compound & system & method & Wiberg bond order from Hf to the ligand's alcohol O & smallest Wiberg index between hafnium and a coordinated carboxyl oxygen & max WBI(Hf–O_carboxyl) & lowest Hf–OH2 Wiberg bond index & max Wiberg BO for Hf–aqua bonds \\
\hline
dication [Hf(C4H4O5)(H2O)5]²⁺ in water & dodecahedral, singlet, ligand bound by 1 alcohol O and 2 carboxyl O, protonated at carboxyl O; ligand, in any protonation state: L-malate & ωB97M-V/SMD//B3LYP-D4 with no outer waters & 0.81 & 0.35 & 0.51 & 0.32 & 0.40 \\